Calculated properties

- tetragonal CsLiMn2P2 [P4/nmm, #129]: HSE06+D3 computed Eg^dir 1.50 eV, density 4.15 g/cc, energy above the convex hull of competing phases 8 meV per atom
- rhombohedral Be4BC2 [R-3m, #166]: r2SCAN computed energy gap 0.18 eV
- orthorhombic vanadium sesquioxide (V2O3) [Ibca, #73]: r²SCAN+U (remark: the magnetic order is undecided) maximum local magnetic moment 1.54 μB, saturation magnetic polarisation Js 0.00 T, energy by which FM order is favored over the best competing order -1.4 meV per magnetic atom [observed: V2O3 (monoclinic, C2/c): ordered moment = 1.2 μB (for V, low-temperature insulating phase)]
- zinc-blende HgSe [F-43m]: r²SCAN+rVV10 computed energy gap 0.00 eV [observed: band gap = 0.0 eV (zero-gap material)]
- trigonal Al2VSi2O8 [P-3, #147], double counting: following, bands: r2scan, kelvin: 600: r²SCAN+DMFT at 600 K percentage of magnetic-ion-derived states at the poorer edge of the DMFT gap Eg, reported as 0 if Eg is zero or set by a wide band 1 %
- Fe6NiIr3 [R3m], (11-23) surface: r2SCAN surface energy per unit area 2.50 J/m^2
- rhombohedral V4Si [R-3, #148]: r2SCAN magnetization M 0.00 μB per atom
- CuNi3Fe5Cr3O16 [Cm]: r2SCAN computed Eg^dir 0.79 eV